Calculated properties

Q: What does PBEsol (partly with r2SCAN force constants) + T-matrix and Boltzmann transport give for the point defect Co_C in 3C-SiC (charge +1, Co relaxed off the site, like an interstitial beside a vacancy, no free-carrier scattering) (remark: the same calculation in r2SCAN missed its lab check on dopants that give free carriers; the defect's scattering is probably a little low; may not be converged in the phonon mesh; from a small supercell, whose images affect the defect strongly; rough, as a distortion around the defect is nearly unstable)?
A: The critical defect density n_c for a 10% loss of lattice thermal conductivity (LTC) at room temperature is 1.8e+18 cm⁻³ and the critical defect density n_c for a 50% loss of lattice thermal conductivity (LTC) at room temperature is 2.5e+19 cm⁻³.

Task: estimate the CCSD(T)//ωB97X-D3(BJ) result for the gas-phase dissociative electron attachment e⁻ + PH2(tBu) → PH(tBu) + H⁻ (remark: not checked against measurements).
Answer: E_th (thermochemical, 0 K) 2.73 eV

Q: What does RPBE ΔSCF on r2SCAN+rVV10 geometries give for an Al atom (in C4H10AlO; bonded to O and C, and to 2 Ru of the surface) of reacted AlMe2(OiPr) (split into C4H10AlO (on Al and Ru) and CH3 (on Ru)) on pristine RuAl (110) facet (coverage 1.00 per nm²) (remark: not checked against measurements; other products may be lower)?
A: The core-level Al 2p3/2 binding-energy shift (relative to Al bonded to O and 2 C in gaseous AlMe2(OiPr), after adding the adsorbate-free surface's work function) is -2.30 eV.

Q: What does HSE06 ΔSCF on r2SCAN geometries give for Ge on Si's site next to interstitial H in β-Si3N4 (P63/m) (charge +1, atom: Ge with 4 N at 1.79 to 1.92 Å, part of the defect) (remark: such values missed their lab check)?
A: The Ge 2p core-level shift with respect to Ge_Si in the 0 charge state is 0.92 eV.

Q: What does optB88-vdW//r2SCAN+rVV10 give for the reaction Zr(NMe2)4 → Zr(NMe2)3* + NMe2* (with further changes of bonds; Zr(NMe2)4 = tetrakis(dimethylamido)zirconium) on hydroxylated m-ZrO2(-111), bridging OH coverage 4.5 nm⁻² (1.33 nm² cell) (remark: r2SCAN+rVV10 missed its lab check on barriers; a lower path may exist)?
A: The TS energy relative to separated reactants is -1.43 eV.

Task: estimate the DFT-LDA result for wurtzite-type AlN with zinc substituted on 16.7% and hafnium on 16.7% of the cation sites ((0001) film at -2% biaxial strain, one quasi-random Al32Zn8Hf8N48 cell) (remark: not checked against measurements).
Answer: static dielectric constant perpendicular to c at fixed strain 9.74 and low-frequency dielectric constant for E ∥ c, clamped cell 12.59

Task: estimate the r2SCAN-D4//ωB97X-D3(BJ) result for gaseous RhBr(CO) (name: bromo(carbonyl)rhodium) (remark: not checked against measurements; an electronic state is unsure).
Answer: IE_ad 8.82 eV

Q: What does scalar-relativistic r2SCAN give for an isolated Na⁰–Os⁰ atom pair (lowest electronic state found, spin-unrestricted)?
A: The ⟨S²⟩ value at R = 2 Å is 3.82, the ⟨S²⟩ value at R = 2.2 Å is 3.82 and the ⟨S²⟩ value at R = 2.4 Å is 3.83.

Task: estimate the PBE0-D3(BJ) on r2SCAN+rVV10 geometries result for the reaction Si-O + HBr → Si-Br + H-O of one molecule with one Si-O bond in P2O5-SiO2 glass with an atomic ratio Si:P of 8:1 (model composition Si32P4O74) (at one 1.61 Å bond picked as typical, with the attacked Si bonded to 4 O, and the leaving O to 2 Si at an angle of 162° to the bond) (remark: the glass is a bond-switching model).
Answer: computed band gap at Γ of the host cell before the molecule is added 7.79 eV and computed Γ-point band gap of the supercell in the pre-reaction complex 7.28 eV

Q: What does DD-PBE0 give for fluorine substituting for oxygen in amorphous indium gallium zinc oxide (In:Ga:Zn = 2:1:2) (at an O site originally bonded to Ga at 1.82 Å, Ga at 1.85 Å, Zn at 1.98 Å) (remark: a learned potential made the glass; not checked against measurements; one site in one model)?
A: The energy change on filling the oxygen vacancy from ½F2 (charge 0 before and +1 after, Fermi level at the conduction band edge, negative if favourable) is -4.30 eV and the energy change on filling the oxygen vacancy from ½F2 (charge +2 before and +1 after, Fermi level at the conduction band edge, negative if favourable) is -4.44 eV.

Task: estimate the HSE06 hybrid DFT result for the point defect Fe_i in wurtzite AlN (charge +2).
Answer: smallest eigenvalue of the on-site force-constant matrix of Fe 22.4 eV/Å², Fe self-force constant in the principal direction of intermediate stiffness 30.0 eV/Å² and on-site spring constant k_max of iron in the direction of greatest stiffness 30.0 eV/Å²

Task: estimate the r2SCAN meta-GGA result for a Zn atom (bonded to 4 O; 3.42 Å from the defect) at interstitial H (charge +1; as a hydroxyl; nearest metals Ga at 2.5 Å, Zn at 2.6 Å, In at 2.7 Å, Zn at 2.8 Å and In at 3.0 Å) in amorphous phase of In-Ga-Zn-O with 2:1:1 cation stoichiometry (remark: not checked against measurements; a learned potential made the glass; includes a lasting rearrangement of the glass; without the cell's charged background, about 0.2 eV higher per unit of positive charge; with the core hole its sign may differ).
Answer: initial-state Zn 1s core-level binding energy shift relative to the Zn average in the defect-free film 0.24 eV and Zn 1s binding energy shift without final-state effects, relative to the same atom in the absence of the defect 0.13 eV